Crystal	Symmetry	System	Theory	Remark	Result
wurtzite GaN	-	substitutional indium impurity at the gallium site paired with a vacant nitrogen site, total magnetic moment 1 μB for q = +2 and 0 μB for q = +1	HSE06	such energies were too low in their lab check	Eem for electron capture at q = +2 (vertical, if radiative) 2.32 eV; optical ionization energy (vertical) for hole detrapping from charge +2 0.90 eV
monoclinic HfO2	-	substitutional niobium impurity at the hafnium site paired with a vacant oxygen site, O site, CN = 3 (Hf), d_avg = 2.08 Å, M = 0 μB (q = +3), 1 μB (q = +2)	HISS	the pair isn't bound at some charges; the host also self-traps holes; such values missed their lab check	classical (Franck-Condon) emission energy for radiative hole capture at charge +2 2.39 eV; optical ionization energy (vertical) for hole detrapping from charge +3 4.72 eV
alpha-quartz SiO2	-	substitutional iridium impurity at the silicon site, total magnetic moment 1 μB for q = +2 and 0 μB for q = +1	HSE06	such energies were too low in their lab check	Eem for electron capture at q = +2 (vertical, if radiative) 6.51 eV; optical ionization energy (vertical) for hole detrapping from charge +2 1.31 eV
diamond cubic Si	Fd-3m	aluminum substitutional paired with a gold substitutional, total magnetic moment 1 μB for q = +1 and 2 μB for q = 0	r2SCAN	the spin is unsure; depends on the cell's size; such energies were too low in their lab check	Eem for electron capture at q = +1 (vertical, if radiative) 0.68 eV; vertical optical transition energy for electron ionization at q = 0 0.73 eV; optical ionization energy (vertical) for hole detrapping from charge +1 0.09 eV